Relaxed structures from a DFT study of an As vacancy near the interface of Al2O3 on In-terminated InAs(001)

They can include metastable forms and reference structures, such as a clean host or a free molecule. Learned potentials proposed many of the starting structures, and made any amorphous part.

A periodic cell (Al62As39H2In48O104, charge -2, net moment 1 μB), relaxed in r2SCAN:
255
Lattice="12.2171 0 0 0 12.2171 0 -0.1269 -0.2775 28.9809" pbc="T T T"
In 3.278 5.451 0.037
O 10.183 9.931 0.004
In 2.667 0.181 0.339
In 6.329 8.778 0.553
In 11.963 8.938 0.622
In 6.16 3.034 0.684
In 8.981 6.16 0.667
In 9.338 11.758 0.683
As 1.359 4.205 1.468
As 4.459 7.32 1.649
As 1.451 10.568 1.814
As 10.756 1.327 1.938
As 4.4 1.482 1.866
As 7.45 10.608 2.028
As 7.587 4.579 2.196
As 10.631 7.397 2.266
In 2.995 8.941 3.232
In 2.843 3.001 3.338
In 0.021 5.68 3.432
In 9.16 2.891 3.479
In 5.919 6.062 3.523
In 0.009 12.023 3.525
In 5.915 12.166 3.462
In 9.078 9.12 3.581
As 1.474 7.439 4.827
As 1.515 1.398 4.946
As 7.549 1.384 4.939
As 4.37 4.477 4.926
As 4.494 10.445 4.851
As 7.55 7.512 5.001
As 10.77 4.17 5.139
As 10.552 10.716 5.107
In 5.987 2.956 6.376
In 9.125 5.88 6.4
In 12.125 8.997 6.357
In 3.031 12.021 6.383
In 2.928 6.011 6.507
In 6.054 9.059 6.497
In 9.166 0.278 6.848
In 12.173 2.458 6.846
As 4.513 1.375 7.937
As 7.566 4.395 7.931
As 10.604 7.464 7.925
As 1.421 10.567 7.879
As 1.417 4.415 7.969
As 4.531 7.504 7.985
As 7.544 10.633 7.969
In 12.124 0.315 8.977
In 9.111 2.502 9.12
In 2.981 9.09 9.421
In 9.105 9.086 9.421
In 3.004 2.944 9.465
In 12.026 5.849 9.489
In 6.093 5.955 9.489
In 6.017 12.101 9.544
As 10.704 10.8 10.693
As 1.436 7.479 10.806
As 1.413 1.411 10.937
As 10.438 4.224 10.91
As 7.521 1.484 11.031
As 4.543 4.42 11.011
As 7.619 7.511 10.988
As 4.449 10.594 11.035
In -0.022 9.15 12.184
In 9.111 -0.114 12.375
In 2.911 5.977 12.37
In 2.938 -0.021 12.523
In 12.059 2.847 12.493
In 9.128 5.933 12.507
In 6.026 9.016 12.472
In 6.009 2.929 12.647
As 10.841 7.55 13.754
As 1.404 4.441 13.948
As 4.377 7.505 13.89
As 1.391 10.578 13.929
As 7.518 10.661 13.9
As 10.644 1.226 14.148
As 4.44 1.391 14.213
As 7.485 4.549 14.186
In 9.233 9.138 15.099
In 8.778 2.587 15.354
In 3.154 3.29 15.5
In -0.013 6.018 15.462
In 2.927 9.147 15.466
In 5.723 6 15.602
H 8.282 7.71 15.669
In 11.997 11.674 15.674
In 5.9 11.874 15.682
O 7.201 1.33 16.004
O 4.717 10.096 16.115
O 10.999 9.891 16.243
O 3.997 5.004 16.494
O 10.865 5.198 16.697
O 6.372 7.563 16.889
O 1.376 6.709 16.982
O 1.151 0.082 17.216
O 3.753 7.697 17.154
Al 5.139 8.763 17.2
O 8.267 9.841 17.24
O 2.381 2.619 17.341
O 8.935 2.673 17.417
Al 7.939 8.101 17.545
O 1.748 9.639 17.465
Al 3.019 6.088 17.551
O 9.727 7.755 17.625
Al 9.785 5.978 17.74
Al 7.259 1.356 17.767
O 11.466 1.843 17.821
O 8.146 5.347 17.844
Al 10.747 9.201 17.835
O 6.02 0.07 17.943
Al 0.928 1.691 17.932
Al 1.349 8.08 18.112
O 8.663 0.47 18.449
Al 1.846 11.157 18.363
Al 8.656 10.96 18.512
Al 8.218 3.781 18.568
O 5.662 9.621 18.606
Al 9.981 1.765 18.71
O 6.728 2.788 18.736
O 10.422 10.668 18.786
O 12.005 8.459 18.893
O 3.411 11.511 18.909
Al 2.941 3.143 18.954
O 2.612 4.883 18.953
Al 5.085 11.243 18.982
O 2.402 7.369 19.333
O 7.537 7.733 19.278
O 5.513 5.129 19.435
O 10.039 5.889 19.484
O 1.606 2.135 19.608
O 9.216 3.058 19.867
Al 6.386 6.512 19.872
O 8.029 10.231 19.946
O 0.775 11.541 19.866
Al 5.799 3.544 20.044
O 4.236 2.641 20.076
Al 11.183 11.517 20.139
Al 6.56 9.163 20.175
O 10.609 0.941 20.309
O 0.235 6.176 20.341
Al 1.952 5.715 20.424
O 5.272 7.818 20.365
O 11.562 3.389 20.517
Al 11.142 5.033 20.536
Al 11.641 7.823 20.538
Al 3.563 7.917 20.541
O 5.539 10.795 20.76
Al 9.088 6.601 20.852
O 9.893 8.157 20.95
Al 0.865 2.816 21.057
O 7.476 6.069 21.222
O 2.985 9.433 21.219
Al 1.531 -0.039 21.398
Al 10.101 2.397 21.373
Al 8.925 9.735 21.415
O 3.112 6.516 21.506
O 10.603 10.539 21.508
O 3.29 0.096 21.607
Al 4.232 1.646 21.627
O 6.702 3.578 21.57
O 1.74 4.25 21.592
O 5.929 1.083 21.655
O 10.127 5.509 21.881
O 0.296 8.304 21.927
O 7.354 8.809 21.922
Al 4.082 10.665 21.924
O 0.831 1.414 22.116
Al 6.599 11.731 22.237
O 8.773 1.671 22.347
O 8.279 11.161 22.345
O 0.843 10.95 22.444
Al 1.653 9.349 22.471
Al 7.079 2.171 22.607
Al 7.093 5.136 22.696
O 3.834 2.702 22.917
O 10.975 2.986 22.962
O 5.292 5.157 23.003
Al 4.049 6.409 22.97
Al 11.421 10.769 23.082
O 4.835 7.922 23.184
O 5.366 10.926 23.17
Al 1.552 4.612 23.39
O 0.163 5.631 23.423
Al 6.548 8.155 23.372
Al 8.979 0.192 23.454
O 10.849 0.216 23.501
O 8.458 4.326 23.518
Al 10.462 4.947 23.594
O 3.011 10.417 23.586
Al 12.074 1.711 23.664
O 7.159 0.568 23.785
Al 0.037 7.445 23.81
O 1.794 8.243 23.792
Al 4.794 3.715 23.922
O 7.248 6.613 23.932
O 2.9 5.601 24.085
O 6.349 2.834 24.178
O 11.494 9.38 24.158
O 1.103 3.157 24.281
O 10.48 6.727 24.283
Al 4.266 11.314 24.445
O 4.487 0.689 25.044
O 6.584 9.054 24.971
O 8.93 11.325 24.959
Al 8.339 3.615 25.127
Al 2.622 9.195 25.051
O 0.602 0.925 25.245
Al 6.496 1.264 25.334
O 10.065 4.156 25.347
Al 7.493 10.444 25.549
O 4.497 4.421 25.56
Al 7.251 6.36 25.717
O 0.437 7.578 25.676
Al 3.588 5.999 25.779
O 3.493 7.819 25.796
O 4.223 10.164 25.774
O 8.19 1.992 25.896
Al 1.325 2.475 25.891
Al 11.962 9.273 25.896
Al 10.375 6.863 26.009
O 1.417 10.189 25.98
Al 5.151 8.453 26.119
O 7.239 4.601 26.162
O 6.45 11.713 26.218
O 5.635 6.761 26.312
O 11.368 10.918 26.43
Al 0.658 11.796 26.419
O 8.664 7.071 26.468
Al 4.106 1.349 26.643
Al 9.688 11.178 26.568
O 5.654 2.188 26.714
O 2.764 2.329 26.767
Al 5.664 3.966 26.786
Al 10.921 4.043 26.872
O 10.674 8.412 26.854
O 0.209 3.159 27.035
O 11.434 5.729 26.996
O 8.424 9.956 26.955
O 2.374 5.685 27.06
Al 0.803 6.611 27.123
Al 5.127 10.944 27.129
Al 8.727 1.792 27.626
O 9.472 0.196 27.742
O 5.537 9.339 27.692
O 4.052 -0.071 27.755
Al 9.1 8.548 27.765
O 10.082 2.887 27.92
O 0.939 0.357 27.999
H 9.294 5.12 28.181
O 5.031 4.256 28.405
O 0.933 7.556 28.538
O 7.525 1.694 28.834
In 11.969 2.073 28.85
O 8.004 7.705 28.918

A periodic cell (Al62As39H2In48O104, charge +3), relaxed in HSE06:
255
Lattice="12.2171 0 0 0 12.2171 0 -0.1269 -0.2775 28.9809" pbc="T T T"
O 10.117 10.008 0.037
In 2.689 0.148 0.285
In 6.3 8.716 0.443
In 11.928 9.019 0.402
In 6.17 2.967 0.535
In 8.935 6.115 0.504
In 9.196 11.832 0.577
As 1.41 4.177 1.43
As 4.457 7.303 1.636
As 1.453 10.547 1.742
As 10.737 1.315 1.846
As 4.418 1.47 1.81
As 10.646 7.386 2.01
As 7.403 10.572 1.962
As 7.542 4.55 2.089
In 0.106 5.806 3.158
In 3.003 8.947 3.156
In 9.176 2.897 3.255
In 2.918 3.012 3.267
In 9.06 8.994 3.307
In 0.02 12.056 3.354
In 5.872 12.123 3.361
In 5.923 6.026 3.452
As 7.534 1.437 4.802
As 10.663 4.432 4.821
As 1.508 7.425 4.771
As 4.447 10.474 4.838
As 1.537 1.361 4.874
As 4.424 4.442 4.924
As 7.535 7.537 4.907
As 10.671 10.506 4.851
In 0.285 3.223 6.125
In 8.744 11.737 6.053
In 9.12 5.995 6.329
In 12.159 8.897 6.333
In 5.997 2.905 6.387
In 2.994 6.03 6.442
In 6.019 9.038 6.412
In 3.042 12.051 6.399
As 1.481 10.483 7.84
As 4.531 1.361 7.933
As 7.549 4.484 7.856
As 10.62 7.454 7.915
As 1.486 4.479 8.027
As 4.558 7.505 7.963
As 7.531 10.554 8.014
In 9.094 8.954 9.448
In 3.039 2.893 9.463
In 6.049 5.976 9.513
In 12.083 5.957 9.507
In 3.069 9.063 9.45
In 6.007 12.116 9.538
In 8.728 3.298 9.82
In 0.271 11.719 9.759
As 1.52 7.483 10.85
As 1.45 1.432 11.012
As 4.547 4.381 11.006
As 7.593 7.478 11.039
As 10.576 10.522 10.984
As 7.524 1.418 11.096
As 10.628 4.43 11.139
As 4.485 10.611 11.058
In 2.98 5.963 12.423
In 0.065 8.989 12.399
In 6.031 9.021 12.544
In 9.139 -0.093 12.554
In 2.985 -0.036 12.629
In 12.095 2.794 12.677
In 5.987 2.927 12.717
In 9.107 6.038 12.706
As 4.389 7.519 13.932
As 10.859 7.536 13.939
As 7.488 10.697 13.944
As 1.46 4.444 13.977
As 1.412 10.582 14.003
As 7.46 4.55 14.215
As 10.651 1.234 14.254
As 4.448 1.416 14.267
In 9.173 9.163 15.189
In 8.753 2.616 15.418
H 8.192 7.7 15.445
In 3.172 3.318 15.591
In 0.023 5.947 15.552
In 2.936 9.149 15.577
In 5.725 6.027 15.68
In 12.004 11.662 15.789
In 5.884 11.896 15.758
O 7.186 1.347 16.022
O 4.758 10.092 16.106
O 10.975 9.906 16.266
O 4.007 5.04 16.528
O 10.855 5.134 16.707
O 6.437 7.578 16.901
O 1.398 6.729 16.979
O 3.813 7.709 17.112
O 1.188 0.064 17.236
Al 5.196 8.777 17.21
O 8.323 9.802 17.281
O 2.368 2.613 17.363
O 8.924 2.667 17.441
O 1.728 9.618 17.476
Al 3.036 6.134 17.63
O 9.702 7.716 17.557
Al 9.766 5.936 17.73
Al 7.938 8.09 17.678
Al 7.25 1.362 17.798
O 11.442 1.741 17.771
O 8.13 5.313 17.8
O 6.003 0.07 17.938
Al 10.698 9.191 17.856
Al 0.91 1.671 17.956
Al 1.297 8.07 18.14
O 8.649 0.46 18.45
Al 1.85 11.132 18.403
Al 8.194 3.777 18.595
O 5.737 9.624 18.605
Al 8.665 10.96 18.551
Al 9.978 1.749 18.723
O 6.705 2.788 18.751
O 10.424 10.665 18.807
O 11.963 8.446 18.907
O 3.429 11.441 18.906
Al 2.911 3.135 18.994
O 2.598 4.874 18.963
Al 5.103 11.226 19.004
O 2.445 7.354 19.271
O 7.558 7.687 19.365
O 5.516 5.129 19.451
O 10 5.889 19.473
O 1.568 2.126 19.608
O 9.189 3.033 19.868
O 0.777 11.525 19.881
Al 6.353 6.504 19.955
O 8.028 10.21 19.959
O 4.212 2.643 20.102
Al 5.78 3.541 20.071
Al 6.553 9.168 20.231
Al 11.184 11.513 20.164
O 10.611 0.94 20.307
O 0.222 6.19 20.325
O 11.53 3.404 20.444
Al 1.923 5.682 20.435
O 5.25 7.836 20.356
Al 11.119 5.049 20.527
Al 3.542 7.918 20.545
Al 11.619 7.824 20.577
Al 9.05 6.626 20.837
O 5.532 10.782 20.767
O 9.881 8.169 20.955
Al 0.792 2.795 21.051
O 2.958 9.421 21.238
O 7.457 6.082 21.279
Al 1.531 -0.062 21.418
Al 10.083 2.399 21.365
Al 8.916 9.741 21.44
O 3.075 6.516 21.494
O 10.594 10.541 21.532
O 3.286 0.086 21.617
O 6.682 3.591 21.595
O 1.689 4.226 21.576
O 5.917 1.093 21.662
Al 4.217 1.646 21.654
O 10.117 5.549 21.869
O 7.343 8.819 21.949
Al 4.072 10.654 21.93
O 0.288 8.277 21.972
O 0.825 1.393 22.105
O 8.262 11.182 22.339
Al 6.587 11.751 22.251
O 8.762 1.69 22.356
Al 1.647 9.337 22.516
O 0.836 10.933 22.464
Al 7.065 2.181 22.613
Al 7.079 5.155 22.741
O 3.832 2.7 22.95
O 11.002 2.971 22.896
O 5.27 5.18 22.998
Al 4.021 6.415 22.957
Al 11.414 10.77 23.101
O 4.817 7.923 23.157
O 5.351 10.943 23.17
Al 8.974 0.21 23.434
Al 1.481 4.581 23.354
O 0.116 5.622 23.42
Al 6.526 8.161 23.393
O 10.847 0.22 23.511
O 8.471 4.364 23.523
Al 12.066 1.696 23.639
Al 10.432 4.996 23.586
O 3.01 10.402 23.602
O 7.151 0.594 23.793
Al 0.007 7.44 23.793
Al 4.791 3.744 23.912
O 1.776 8.236 23.854
O 2.83 5.572 24.032
O 7.218 6.632 23.996
O 6.348 2.872 24.199
O 11.49 9.379 24.183
O 1.067 3.138 24.268
O 10.469 6.753 24.304
Al 4.26 11.323 24.445
O 8.931 11.345 24.934
O 6.571 9.093 24.974
O 4.508 0.69 25.073
Al 8.339 3.643 25.119
Al 2.682 9.18 25.06
O 0.636 0.898 25.235
Al 6.494 1.295 25.336
O 10.08 4.147 25.326
O 4.503 4.537 25.548
Al 7.495 10.477 25.533
Al 3.395 5.955 25.703
O 0.359 7.517 25.699
Al 7.34 6.427 25.781
O 3.587 7.749 25.765
O 4.215 10.163 25.78
O 8.176 2.028 25.905
Al 1.325 2.455 25.86
Al 12.002 9.276 25.893
Al 10.485 6.913 26.034
O 1.447 10.146 26.015
O 7.269 4.646 26.166
Al 5.215 8.444 26.167
O 6.468 11.746 26.234
O 11.397 10.917 26.423
Al 0.691 11.776 26.398
O 8.78 7.125 26.508
Al 9.718 11.192 26.512
Al 4.111 1.4 26.634
O 5.882 6.899 26.595
O 5.653 2.259 26.738
O 2.762 2.37 26.749
Al 10.92 4.034 26.842
Al 5.676 4.064 26.756
O 8.458 9.975 26.922
O 0.201 3.131 27.012
O 10.773 8.441 26.992
O 2.306 5.655 27.063
O 11.409 5.711 27.079
Al 5.119 10.99 27.098
Al 0.765 6.594 27.171
Al 8.744 1.796 27.591
O 9.528 0.22 27.687
O 5.505 9.414 27.723
O 4.058 -0.023 27.753
Al 9.109 8.573 27.756
O 10.086 2.897 27.926
O 0.956 0.343 27.996
H 9.078 4.984 28.048
O 5.033 4.266 28.398
O 0.983 7.543 28.571
In 11.947 2.029 28.753
O 7.601 1.583 28.869
O 8.033 7.734 28.949
In 3.172 5.17 28.968

A periodic cell (Al62As39H2In48O104, charge +1), relaxed in HSE06:
255
Lattice="12.2171 0 0 0 12.2171 0 -0.1269 -0.2775 28.9809" pbc="T T T"
In 3.283 5.439 0.025
O 10.172 9.933 0.042
In 2.69 0.144 0.311
In 6.322 8.718 0.47
In 6.155 3.002 0.628
In 8.955 6.112 0.578
In 11.956 8.949 0.563
In 9.296 11.757 0.636
As 1.389 4.167 1.48
As 4.473 7.293 1.65
As 1.467 10.546 1.796
As 10.75 1.311 1.89
As 4.388 1.476 1.865
As 7.436 10.557 1.982
As 7.573 4.548 2.162
As 10.65 7.314 2.154
In 3.009 8.916 3.2
In 9.217 2.916 3.382
In 2.843 2.978 3.365
In 0.057 5.667 3.371
In 9.05 8.973 3.397
In 0.064 12.081 3.434
In 5.885 12.112 3.376
In 5.922 6.018 3.499
As 7.524 1.426 4.835
As 1.497 7.406 4.806
As 4.483 10.44 4.839
As 4.414 4.427 4.943
As 10.677 10.507 4.876
As 1.468 1.404 5
As 7.549 7.487 4.97
As 10.776 4.182 5.091
In 8.788 11.77 6.116
In 9.178 5.906 6.336
In 5.967 2.882 6.429
In -0.022 8.93 6.387
In 3.006 11.995 6.359
In 2.922 5.947 6.474
In 6.008 8.994 6.451
In 12.069 2.496 6.838
As 4.451 1.366 7.939
As 7.537 4.477 7.867
As 10.609 7.462 7.917
As 1.412 10.578 7.887
As 1.394 4.378 7.974
As 4.479 7.5 7.971
As 7.507 10.55 8.014
In 12.07 0.238 9.033
In 2.999 9.132 9.432
In 5.991 -0.06 9.501
In 2.977 2.948 9.504
In 12.114 5.938 9.458
In 6.045 6.012 9.497
In 9.15 9.045 9.466
In 8.803 3.24 9.75
As 10.706 10.771 10.731
As 1.493 7.511 10.829
As 1.386 1.392 10.93
As 4.553 4.419 11.002
As 7.611 7.521 11.002
As 4.486 10.629 11.028
As 7.523 1.435 11.077
As 10.625 4.452 11.122
In 0.022 9.148 12.227
In 2.955 5.992 12.393
In 9.172 12.089 12.443
In 2.939 -0.017 12.534
In 6.039 9.047 12.499
In 12.127 2.799 12.599
In 5.991 2.953 12.687
In 9.106 6.061 12.657
As 10.869 7.624 13.822
As 4.39 7.543 13.894
As 7.515 10.703 13.912
As 1.439 4.472 13.96
As 1.41 10.593 13.957
As 10.649 1.236 14.193
As 4.425 1.421 14.212
As 7.475 4.565 14.204
In 9.208 9.184 15.159
In 8.765 2.605 15.386
In 3.161 3.327 15.547
In 0.006 6.028 15.488
In 2.942 9.166 15.521
In 5.711 6.041 15.625
H 8.269 7.721 15.581
In 12.012 11.675 15.724
In 5.884 11.912 15.708
O 7.186 1.356 16.007
O 4.75 10.112 16.096
O 10.99 9.923 16.269
O 4.003 5.048 16.502
O 10.862 5.207 16.672
O 6.412 7.582 16.879
O 1.389 6.742 16.971
O 3.789 7.725 17.103
O 1.165 0.081 17.223
Al 5.179 8.786 17.191
O 2.382 2.622 17.346
O 8.301 9.828 17.261
O 8.929 2.673 17.423
O 1.741 9.641 17.465
Al 3.029 6.136 17.59
O 9.724 7.746 17.603
Al 7.946 8.1 17.61
Al 9.787 5.967 17.738
Al 7.253 1.365 17.779
O 11.454 1.804 17.791
O 8.155 5.333 17.822
O 6.004 0.079 17.923
Al 0.919 1.691 17.937
Al 10.728 9.206 17.856
Al 1.327 8.09 18.125
O 8.654 0.468 18.44
Al 1.847 11.155 18.382
Al 8.663 10.964 18.535
Al 8.209 3.782 18.578
O 5.702 9.63 18.598
Al 9.98 1.759 18.713
O 6.719 2.792 18.743
O 10.422 10.671 18.807
O 2.61 4.882 18.948
O 11.995 8.466 18.91
O 3.42 11.481 18.903
Al 2.929 3.143 18.972
Al 5.094 11.241 18.985
O 2.447 7.36 19.278
O 7.544 7.715 19.315
O 5.53 5.132 19.448
O 10.033 5.892 19.481
O 1.587 2.136 19.596
O 9.201 3.042 19.861
Al 6.376 6.513 19.921
O 0.777 11.536 19.874
O 8.028 10.224 19.953
O 4.225 2.649 20.093
Al 5.795 3.545 20.062
Al 6.557 9.169 20.199
Al 11.184 11.518 20.159
O 10.609 0.943 20.304
O 0.239 6.19 20.332
Al 1.943 5.692 20.423
O 5.262 7.832 20.355
O 11.542 3.4 20.472
Al 11.142 5.047 20.538
Al 3.556 7.918 20.542
Al 11.636 7.829 20.566
Al 9.079 6.612 20.847
O 5.534 10.795 20.754
Al 0.82 2.797 21.041
O 9.891 8.164 20.955
O 2.97 9.423 21.232
O 7.475 6.083 21.257
Al 1.533 -0.058 21.409
Al 10.088 2.398 21.364
Al 8.918 9.739 21.428
O 3.092 6.515 21.494
O 10.598 10.54 21.526
O 3.288 0.094 21.615
Al 4.225 1.652 21.648
O 6.695 3.588 21.587
O 1.71 4.228 21.571
O 5.922 1.092 21.662
O 10.127 5.529 21.876
O 7.348 8.816 21.935
Al 4.078 10.662 21.917
O 0.298 8.284 21.965
O 0.825 1.399 22.101
Al 6.592 11.745 22.244
O 8.268 11.173 22.343
O 8.767 1.679 22.351
Al 1.658 9.34 22.51
O 0.842 10.936 22.455
Al 7.073 2.179 22.611
Al 7.09 5.152 22.726
O 3.84 2.706 22.944
O 10.989 2.972 22.919
O 5.283 5.173 23
Al 4.032 6.41 22.961
Al 11.421 10.764 23.095
O 4.828 7.916 23.163
O 5.355 10.933 23.16
Al 8.975 0.2 23.443
Al 1.503 4.575 23.355
O 0.136 5.613 23.417
Al 6.537 8.158 23.385
O 10.848 0.213 23.506
O 8.47 4.351 23.525
Al 12.066 1.695 23.643
Al 10.446 4.966 23.59
O 3.012 10.397 23.598
O 7.155 0.583 23.79
Al 0.027 7.432 23.8
O 1.792 8.228 23.836
Al 4.8 3.739 23.921
O 2.848 5.566 24.04
O 7.232 6.626 23.979
O 6.355 2.86 24.19
O 11.504 9.378 24.177
O 1.074 3.132 24.268
O 10.485 6.735 24.294
Al 4.268 11.3 24.444
O 6.579 9.083 24.97
O 8.931 11.337 24.95
O 4.5 0.669 25.062
Al 8.336 3.626 25.124
Al 2.669 9.17 25.064
O 0.621 0.898 25.241
Al 6.497 1.281 25.336
O 10.076 4.138 25.334
O 4.508 4.519 25.556
Al 7.5 10.458 25.551
Al 3.413 5.949 25.723
O 0.399 7.526 25.695
Al 7.324 6.399 25.768
O 3.574 7.748 25.77
O 4.218 10.146 25.78
O 8.182 2.007 25.906
Al 1.318 2.451 25.868
Al 11.993 9.269 25.899
Al 10.459 6.888 26.021
O 1.441 10.151 26.009
O 7.26 4.623 26.168
Al 5.209 8.435 26.162
O 6.463 11.727 26.231
O 11.39 10.916 26.433
Al 0.684 11.777 26.414
O 5.85 6.87 26.549
O 8.759 7.089 26.499
Al 9.71 11.182 26.538
Al 4.108 1.375 26.629
O 5.643 2.237 26.706
O 2.765 2.352 26.735
Al 5.67 4.031 26.775
Al 10.918 4.021 26.854
O 10.745 8.423 26.926
O 8.459 9.953 26.94
O 0.206 3.132 27.025
O 2.313 5.655 27.076
O 11.413 5.704 27.053
Al 5.119 10.971 27.107
Al 0.764 6.593 27.168
Al 8.727 1.785 27.615
O 9.481 0.19 27.727
O 5.516 9.392 27.721
O 4.055 -0.043 27.754
Al 9.125 8.542 27.757
O 10.091 2.87 27.922
O 0.963 0.344 28.005
H 9.152 5.006 28.112
O 5.02 4.245 28.411
O 0.954 7.529 28.578
In 11.964 2.048 28.802
O 7.546 1.659 28.85
O 8.042 7.708 28.945
